Within DFT-PBE, MnAgP (manganese silver phosphide) (No. 189) (remark: not the ground state) is found to have a net magnetization of 1.41 μB/atom.
Within DFT-PBE, the Mn-Cu-Au-In compound Mn2CuAuIn8 (No. 89) (uniaxially strained by +1% along [110]) is found to have a net magnetization of 0.02 μB/atom.
LaCoPdSi2 (lanthanum cobalt palladium silicide) (No. 119) was studied in DFT-PBEsol, where its net magnetization equals 0.24 μB/atom.
Within DFT (r2SCAN), Li4VReO6 (lithium vanadium rhenium oxide) (No. 15) is found to have a net magnetization of 0.33 μB/atom.
the Fe-Ru-Ni compound Fe2Ru3Ni3 (No. 47) (uniaxially strained by +2.4% along [010]) was studied in DFT-PBEsol, where its net magnetization equals 0.78 μB/atom.
Within DFT (r2SCAN), hexagonal perovskite rubidium nickel chloride (uniaxial strain ∥ [0001]: +2%, transverse dimensions constant) is found to have a net magnetization of 0.40 μB/atom.
Rb3FeV2O8 (rubidium iron vanadium oxide) (No. 164) was studied in DFT (r2SCAN), where its net magnetization equals 0.36 μB/atom.
cubic perovskite calcium ruthenium trioxide (keeping the SrRuO3 lattice) was studied in DFT-PBEsol (remark: doubtful), where its net magnetization equals 0.36 μB/atom.
Within DFT (r2SCAN), LiCr3Co2O8 (lithium chromium cobalt oxide) (No. 160) is found to have a net magnetization of 0.36 μB/atom.
gadolinium oxyselenide (No. 164) (uniaxial strain ∥ [0001]: +1.5%, transverse dimensions constant) was studied in DFT-PBEsol, where its net magnetization equals 2.80 μB/atom.
Mn3CuP4O16 (No. 6) was studied in DFT (r2SCAN), where its net magnetization equals 0.50 μB/atom.
Within PW91, MnZnS2 (Cm) (+1.5% biaxial strain in the (010) plane) is found to have a net magnetization of 0.00 μB/atom.
Within DFT-PBEsol, Sr2ZrFeO6 (Fm-3m) (+1.6% uniaxial strain along [110]) is found to have a net magnetization of 0.20 μB/atom.
O3-type sodium chromium disulfide (No. 166) was studied in PW91, where its net magnetization equals 0.75 μB/atom.
L12 PtNi3 (Pm-3m) was studied in DFT-PBEsol, where its net magnetization equals 0.62 μB/atom. As measured, it has a saturation moment per atom of 0.38 μB (Cu3Au type (L1_2), ordered, annealed, ordered; extrapolated to 0 K).
the Mn-Fe compound MnFe2 (No. 164) ((0001) biaxial strain, ε = -3%) was studied in WC, where its net magnetization equals 1.60 μB/atom.